Calculations on Ta2WTe (tantalum tungsten telluride) (P4/nmm, #129) with r2SCAN+rVV10 yield a volumetric mass density of 14.00 g cm⁻³, a decomposition energy ΔEd (compound minus competing phases) of 96 meV per atom, an E_coh of 7.04 eV per atom and a DOS at EF of 0.52 per eV per atom. With r2SCAN+rVV10, we obtain for CsY10O10 (cesium yttrium oxide) (I4/mmm, #139) a volumetric mass density of 3.95 g cm⁻³, a decomposition energy ΔEd (compound minus competing phases) of 90 meV per atom, an E_coh of 6.48 eV per atom and a DOS at EF of 0.42 per eV per atom. With r2SCAN+rVV10, we obtain for Li2PbTeO6 (R3) a volumetric mass density of 6.84 g cm⁻³, a decomposition energy ΔEd (compound minus competing phases) of -2 meV per atom and an E_coh of 4.10 eV per atom. With r2SCAN meta-GGA, we obtain for GdMgAlO4 (P21/c) a volumetric mass density of 6.27 g cm⁻³, a decomposition energy ΔEd (compound minus competing phases) of 136 meV per atom and an E_coh of 6.23 eV per atom. Calculations on Sr7Pb2Ta2N6 (strontium lead tantalum nitride) (C2, #5) with r2SCAN meta-GGA yield a volumetric mass density of 6.07 g cm⁻³, a decomposition energy ΔEd (compound minus competing phases) of 50 meV per atom and an E_coh of 4.80 eV per atom. Calculations on TiW2O6 (titanium tungsten oxide) (P4_2/mnm, #136) with r2SCAN meta-GGA yield a volumetric mass density of 8.69 g cm⁻³, a decomposition energy ΔEd (compound minus competing phases) of 61 meV per atom, an E_coh of 6.63 eV per atom and a DOS at EF of 0.32 per eV per atom. With DFT (PBEsol), we obtain for CsTaTeO6 (P4_122, #91) a volumetric mass density of 6.46 g cm⁻³. Calculations on GdY17Ga6O36 (gadolinium yttrium gallium oxide) (Cm, #8) with PBE0 yield a volumetric mass density of 5.57 g cm⁻³ and a decomposition energy ΔEd (compound minus competing phases) of 6 meV per atom. Calculations on Ba2HgTeO6 (C2/m) with r2SCAN meta-GGA yield a volumetric mass density of 7.57 g cm⁻³, a decomposition energy ΔEd (compound minus competing phases) of -11 meV per atom and an E_coh of 4.32 eV per atom. Calculations on B2 PdZn (Pm-3m, #221) with r2SCAN meta-GGA yield a volumetric mass density of 10.25 g cm⁻³, an E_coh of 3.37 eV per atom and a DOS at EF of 0.387 per eV per atom. Calculations on RbNaCa2Re2O10 (P4/nmm, #129) with r2SCAN meta-GGA yield a volumetric mass density of 4.29 g cm⁻³, a decomposition energy ΔEd (compound minus competing phases) of 16 meV per atom and an E_coh of 5.42 eV per atom. With r2SCAN meta-GGA, we obtain for Sc2ZnSbBr (R-3m, #166) (no spin) a volumetric mass density of 4.83 g cm⁻³ and a DOS at EF of 0.362 per eV per atom. Calculations on intermetallic Sc5Ir4Ga (P4/m, #83) with r2SCAN meta-GGA yield a volumetric mass density of 10.42 g cm⁻³, a decomposition energy ΔEd (compound minus competing phases) of 1 meV per atom, an E_coh of 6.18 eV per atom and a DOS at EF of 0.17 per eV per atom. With r2SCAN meta-GGA, we obtain for Cu2CdO4 (copper cadmium oxide) (Fddd, #70) a volumetric mass density of 6.06 g cm⁻³, a decomposition energy ΔEd (compound minus competing phases) of 69 meV per atom and an E_coh of 3.69 eV per atom. Calculations on TaRh (P4/mmm) with r2SCAN meta-GGA yield a volumetric mass density of 15.10 g cm⁻³, a decomposition energy ΔEd (compound minus competing phases) of 23 meV per atom, an E_coh of 7.20 eV per atom and a DOS at EF of 0.71 per eV per atom. With r2SCAN meta-GGA, we obtain for CaEr4Sb4Te (I4/mmm, #139) a volumetric mass density of 7.45 g cm⁻³, a decomposition energy ΔEd (compound minus competing phases) of 27 meV per atom and a DOS at EF of 0.08 per eV per atom. Calculations on SrCo3Rh3As4 (strontium cobalt rhodium arsenide) (P-6m2, #187) with r2SCAN meta-GGA yield a volumetric mass density of 8.80 g cm⁻³, a decomposition energy ΔEd (compound minus competing phases) of 89 meV per atom, an E_coh of 4.45 eV per atom and a DOS at EF of 0.42 per eV per atom. Calculations on Ta7Nb12N20 (tantalum niobium nitride) (P6_3/mmc, #194) with r2SCAN meta-GGA yield a volumetric mass density of 10.41 g cm⁻³, a decomposition energy ΔEd (compound minus competing phases) of 41 meV per atom, an E_coh of 7.16 eV per atom and a DOS at EF of 0.19 per eV per atom. Calculations on Na3SrBi4OSe7 (P1, #1) with r2SCAN+rVV10 yield a volumetric mass density of 6.12 g cm⁻³, a decomposition energy ΔEd (compound minus competing phases) of 102 meV per atom, an E_coh of 3.31 eV per atom and a DOS at EF of 0.18 per eV per atom. With r2SCAN meta-GGA, we obtain for C15 NbCo2 (Fd-3m) a volumetric mass density of 8.99 g cm⁻³, a decomposition energy ΔEd (compound minus competing phases) of 15 meV per atom, an E_coh of 5.36 eV per atom and a DOS at EF of 0.69 per eV per atom. Calculations on NH4MgF3 (I4/mcm, #140) with r2SCAN meta-GGA yield a volumetric mass density of 2.48 g cm⁻³, a decomposition energy ΔEd (compound minus competing phases) of -2 meV per atom and an E_coh of 3.96 eV per atom. With r2SCAN meta-GGA, we obtain for Co3NiAlSi3 (cobalt nickel aluminum silicide) (Pm, #6) a volumetric mass density of 6.12 g cm⁻³, a decomposition energy ΔEd (compound minus competing phases) of 151 meV per atom, an E_coh of 4.93 eV per atom and a DOS at EF of 0.20 per eV per atom. Calculations on Mn3TiN4 (P4/mmm) with r2SCAN meta-GGA yield a volumetric mass density of 5.96 g cm⁻³, a decomposition energy ΔEd (compound minus competing phases) of 20 meV per atom, an E_coh of 5.10 eV per atom and a DOS at EF of 0.40 per eV per atom. With r2SCAN meta-GGA, we obtain for AgCu2VTe4 (silver copper vanadium telluride) (P-42m, #111) a volumetric mass density of 5.93 g cm⁻³, a decomposition energy ΔEd (compound minus competing phases) of 13 meV per atom and an E_coh of 3.33 eV per atom. With vdW-DF-cx, we obtain for SiTe (Cmc2_1, #36) a volumetric mass density of 4.73 g cm⁻³ and a decomposition energy ΔEd (compound minus competing phases) of 35 meV per atom. Calculations on Sc6S7 (P-3) with r2SCAN+rVV10 yield a volumetric mass density of 3.34 g cm⁻³, an E_coh of 5.76 eV per atom and a DOS at EF of 0.408 per eV per atom. With r2SCAN+rVV10, we obtain for Sc7PbB12Bi (P3m1) a volumetric mass density of 5.56 g cm⁻³, a decomposition energy ΔEd (compound minus competing phases) of 203 meV per atom, an E_coh of 5.94 eV per atom and a DOS at EF of 0.33 per eV per atom. Calculations on TiNbO3(PO4) (Pc, #7) with r2SCAN meta-GGA yield a volumetric mass density of 4.13 g cm⁻³, a decomposition energy ΔEd (compound minus competing phases) of 44 meV per atom and an E_coh of 6.28 eV per atom. With r2SCAN meta-GGA, we obtain for intermetallic Y3Th (Pnma, #62) a volumetric mass density of 6.27 g cm⁻³ and an E_coh of 4.50 eV per atom. With r2SCAN meta-GGA, we obtain for Ni16Ag6As7 (nickel silver arsenide) (Fm-3m, #225) a volumetric mass density of 9.44 g cm⁻³, a decomposition energy ΔEd (compound minus competing phases) of 35 meV per atom, an E_coh of 4.00 eV per atom and a DOS at EF of 0.56 per eV per atom. Calculations on ScUS3 (scandium uranium sulfide) (Cmcm, #63) with r2SCAN meta-GGA yield a volumetric mass density of 5.94 g cm⁻³, a decomposition energy ΔEd (compound minus competing phases) of -18 meV per atom and an E_coh of 5.77 eV per atom. Calculations on BaAu2GeSe4 (I222, #23) with r2SCAN+rVV10 yield a volumetric mass density of 6.94 g cm⁻³, a decomposition energy ΔEd (compound minus competing phases) of 12 meV per atom and an E_coh of 3.86 eV per atom.